With r2SCAN+rVV10, against HSE06's band edges, we obtain for interstitial Hg in wurtzite InP (space group P63mc) a donor level below the CBM of 0.91 eV and a distance of the deepest charge transition level from the closer band edge of 0.57 eV.

Calculations on a germanium-on-gallium substitution (Ge_Ga) in cubic spinel ZnGa2O4 with a hydrogen-like model (on r2SCAN's band mass) (remark: a hydrogen-like estimate) yield a donor level below the CBM of 0.03 eV and a distance of the deepest charge transition level from the closer band edge of 0.03 eV.

Calculations on interstitial Li in CaSi2B2O8 (space group Pnma) with r2SCAN, against HSE06's band edges yield a donor level below the CBM of 1.51 eV, an energy of the defect's acceptor level (E_VBM = 0) of 6.17 eV and a distance of the deepest charge transition level from the closer band edge of 1.51 eV.

With a hydrogen-like model (on r2SCAN's band mass), we obtain for a lithium interstitial defect (Li_i) in γ-TaON (remark: a hydrogen-like estimate) a donor level below the CBM of 0.01 eV and a distance of the deepest charge transition level from the closer band edge of 0.01 eV.

Calculations on interstitial Ag in Y3BiO6 (space group R-3) with r2SCAN, against HSE06's band edges yield a donor level below the CBM of 2.16 eV, an energy of the defect's acceptor level (E_VBM = 0) of 1.84 eV and a distance of the deepest charge transition level from the closer band edge of 1.84 eV.

Calculations on an arsenic-on-germanium substitution (As_Ge) in monoclinic Sn3GeO5 (space group #4) with r2SCAN, against HSE06's band edges yield a donor level below the CBM of 1.52 eV, an energy of the defect's acceptor level (E_VBM = 0) of 0.81 eV and a distance of the deepest charge transition level from the closer band edge of 0.81 eV.

With a hydrogen-like model (on r2SCAN+rVV10's band mass), we obtain for a copper interstitial defect (Cu_i) in tetragonal CdSb2 (space group #98) (remark: a hydrogen-like estimate) a donor level below the CBM of 0.00 eV and a distance of the deepest charge transition level from the closer band edge of 0.00 eV.

Calculations on a sodium interstitial defect (Na_i) in orthorhombic CdSnAsP (space group #24) with a hydrogen-like model (on r2SCAN+rVV10's band mass) (remark: a hydrogen-like estimate) yield a donor level below the CBM of 0.00 eV and a distance of the deepest charge transition level from the closer band edge of 0.00 eV.

With r2SCAN+rVV10, against HSE06's band edges, we obtain for a phosphorus interstitial defect (P_i) in cubic ordered Hg0.25Cd0.75S (space group #215) a donor level below the CBM of 0.11 eV, an energy of the defect's acceptor level (E_VBM = 0) of 1.60 eV and a distance of the deepest charge transition level from the closer band edge of 0.63 eV.

Calculations on Sr on Ga's site in Ga7Te10 (space group R32) with r2SCAN+rVV10, against HSE06's band edges yield a donor level below the CBM of 1.33 eV, an energy of the defect's acceptor level (E_VBM = 0) of 0.68 eV and a distance of the deepest charge transition level from the closer band edge of 0.68 eV.

With r2SCAN+rVV10, against HSE06's band edges, we obtain for Pb on Te's site in ZnTe (space group P6422) a donor level below the CBM of 0.88 eV, an energy of the defect's acceptor level (E_VBM = 0) of 0.74 eV and a distance of the deepest charge transition level from the closer band edge of 0.69 eV.

Calculations on a silver interstitial defect (Ag_i) in rhombohedral LaAlO3 (space group #167) with r2SCAN, against HSE06's band edges yield a donor level below the CBM of 0.20 eV and a distance of the deepest charge transition level from the closer band edge of 1.81 eV.

Calculations on a cobalt interstitial defect (Co_i) in monoclinic Sr2Hf3O8 (space group #12) with r2SCAN, against HSE06's band edges yield a donor level below the CBM of 1.32 eV, an energy of the defect's acceptor level (E_VBM = 0) of 5.23 eV and a distance of the deepest charge transition level from the closer band edge of 2.70 eV.

Calculations on a scandium-on-protactinium substitution (Sc_Pa) in monoclinic Li3PaS4 (space group #13) with r2SCAN, against HSE06's band edges yield a donor level below the CBM of 2.13 eV, an energy of the defect's acceptor level (E_VBM = 0) of 1.30 eV, a distance of the deepest charge transition level from the closer band edge of 1.30 eV, a defect PL peak position of 1.15 eV and a classical barrier for nonradiative carrier capture of 0.50 eV.

Calculations on a silicon interstitial defect (Si_i) in trigonal ZnHfN2 (space group #156) with r2SCAN, against HSE06's band edges yield a donor level below the CBM of 0.63 eV and a distance of the deepest charge transition level from the closer band edge of 0.83 eV.

Calculations on a zinc-on-bismuth substitution (Zn_Bi) in triclinic Ca2Bi2O5 (space group #2) with r2SCAN, against HSE06's band edges yield a donor level below the CBM of 2.50 eV, an energy of the defect's acceptor level (E_VBM = 0) of 1.25 eV and a distance of the deepest charge transition level from the closer band edge of 1.25 eV.

Calculations on interstitial Mg in Mg2AsN3 (space group Cmc21) with r2SCAN, against HSE06's band edges yield a donor level below the CBM of 1.26 eV, an energy of the defect's acceptor level (E_VBM = 0) of 3.71 eV and a distance of the deepest charge transition level from the closer band edge of 1.26 eV.

Calculations on a hydrogen interstitial defect (H_i) in orthorhombic Ca5Ga6O14 (space group #36) with r2SCAN, against HSE06's band edges yield a donor level below the CBM of 0.94 eV, a distance of the deepest charge transition level from the closer band edge of 0.94 eV, an energy of the defect's acceptor level (E_VBM = 0) of 3.97 eV and a defect formation energy of the +1 hydrogen interstitial at the valence band edge with respect to gaseous H2 of -2.50 eV.

Calculations on a bromine interstitial defect (Br_i) in rhombohedral ordered Ga0.5Al0.5As0.5P0.5 (space group #160) with r2SCAN, against HSE06's band edges yield a donor level below the CBM of 0.90 eV, an energy of the defect's acceptor level (E_VBM = 0) of 1.85 eV and a distance of the deepest charge transition level from the closer band edge of 0.90 eV.

With r2SCAN, against HSE06's band edges, we obtain for a hydrogen interstitial defect (H_i) in orthorhombic PbZrO3 (space group #55) a donor level below the CBM of 0.92 eV, a distance of the deepest charge transition level from the closer band edge of 0.92 eV, an energy of the defect's acceptor level (E_VBM = 0) of 2.94 eV and a defect formation energy of interstitial hydrogen in the +1 charge state for EF at the top of the valence band of -1.17 eV.

Calculations on a phosphorus-on-fluorine substitution (P_F) in pyrite-type MgF2 with r2SCAN, against HSE06's band edges yield a donor level below the CBM of 4.03 eV, an energy of the defect's acceptor level (E_VBM = 0) of 6.35 eV, a distance of the deepest charge transition level from the closer band edge of 4.03 eV, a defect PL peak position of 1.73 eV and a classical barrier for nonradiative carrier capture of 0.21 eV.

With r2SCAN, against HSE06's band edges, we obtain for Cd on In's site in InS (space group Pnnm) a donor level below the CBM of 1.89 eV, a distance of the deepest charge transition level from the closer band edge of 0.51 eV and a dopant acceptor ionization energy EA − EV of 0.51 eV.

With r2SCAN, against HSE06's band edges, we obtain for a zinc interstitial (Zn_i) in monoclinic Zn3TeS2 (space group #9) a donor level below the CBM of 0.90 eV and a distance of the deepest charge transition level from the closer band edge of 0.90 eV.

Calculations on an iron-on-germanium substitution (Fe_Ge) in tetragonal Ca2Ge7O16 (space group #117) with r2SCAN, against HSE06's band edges yield a donor level below the CBM of 3.45 eV, an energy of the defect's acceptor level (E_VBM = 0) of 2.70 eV and a distance of the deepest charge transition level from the closer band edge of 2.36 eV.